With r²SCAN, of the electrons alone, we obtain for RbInTe2 (I4/mcm) a birefringence of 0.431 and a refractive index n of 2.537.